Computed values

crystal & symmetry & case & functional & remark & result \\
\hline
Ba2Zn & I4/mmm & (110) surface, 14.3 Å film & LDA & - & mean density of states in a window of roughly ±0.2 eV centred on EF 1.008 states/eV per atom \\
GdFe2B2 & I4/mmm & - & PBEsol+SOC & - & mean density of states in a window of roughly ±0.2 eV centred on EF 0.838 states/eV per atom; highest spin moment of any atom 6.761 μB; max. abs. orbital moment on a single atom 0.030 μB \\
TaWMo2C4 & P3m1 & - & vdW-DF-cx & - & mean density of states in a window of roughly ±0.2 eV centred on EF 0.347 states/eV per atom \\
VAu3 & P4/nmm & (100) facet, 7.8 Å film & LDA & - & mean density of states in a window of roughly ±0.2 eV centred on EF 0.562 states/eV per atom \\
Ta2NbCN2 & P3m1 & - & r2SCAN+SOC & - & mean density of states in a window of roughly ±0.2 eV centred on EF 0.396 states/eV per atom \\
LaTi2Rh2 & I4/mmm & (100) surface, 4.3 Å film & r2SCAN & doubtful & mean density of states in a window of roughly ±0.2 eV centred on EF 1.333 states/eV per atom \\
Ru3CoAl4 & I4/mmm & (100) facet, 4.2 Å film & r2SCAN & - & mean density of states in a window of roughly ±0.2 eV centred on EF 0.685 states/eV per atom; spin polarisation near the Fermi level -16.84 %; highest spin moment of any atom 1.711 μB \\
NbSn2S6 & R-3 & - & rVV10 & - & mean density of states in a window of roughly ±0.2 eV centred on EF 0.309 states/eV per atom; arithmetic mean of the Voigt and Reuss shear moduli 19.65 GPa; isotropic Young's modulus in the Voigt–Reuss–Hill (VRH) scheme 50.01 GPa; elastic stiffness coefficient c11 111.2 GPa; elastic stiffness coefficient c12 33.88 GPa; elastic stiffness coefficient c13 17.74 GPa \\
YMnFeGe2 & I-4m2 & (100) facet, 7.8 Å film & PBEsol & - & mean density of states in a window of roughly ±0.2 eV centred on EF 0.809 states/eV per atom; spin polarisation near the Fermi level -32.43 %; highest spin moment of any atom 2.817 μB \\
TaNb2 & Cmmm & - & PBEsol & - & mean density of states in a window of roughly ±0.2 eV centred on EF 1.442 states/eV per atom; arithmetic mean of the Voigt and Reuss shear moduli 46.60 GPa; isotropic Young's modulus in the Voigt–Reuss–Hill (VRH) scheme 129.3 GPa; Hill-averaged Poisson ratio 0.387; polycrystalline longitudinal sound velocity 4.680 km s⁻¹; transverse sound velocity vt of the polycrystalline aggregate 2.008 km s⁻¹ \\
Mg3Y3AuCu2 & P-62m & (10-10) facet, 6.4 Å film & rev-vdW-DF2 & - & mean density of states in a window of roughly ±0.2 eV centred on EF 1.036 states/eV per atom \\
NbIr4Al5 & P4/mmm & - & rev-vdW-DF2 & - & mean density of states in a window of roughly ±0.2 eV centred on EF 0.249 states/eV per atom \\
Mg4Y3Cu2 & - & (001)-oriented slab, about 8 Å thick (on the ordered crystal's own axes) & r2SCAN & - & mean density of states in a window of roughly ±0.2 eV centred on EF 0.673 states/eV per atom \\
Si4C & R-3m & - & PBEsol & - & mean density of states in a window of roughly ±0.2 eV centred on EF 0.180 states/eV per atom \\
ordered TiGe0.5Si1.5 & Pmm2 & - & HSE06 & - & mean density of states in a window of roughly ±0.2 eV centred on EF 0.342 states/eV per atom \\
NiCu2 & P-3m1 & - & LDA & - & mean density of states in a window of roughly ±0.2 eV centred on EF 0.586 states/eV per atom; avg. Fermi velocity vF 4.814 10⁵ m/s \\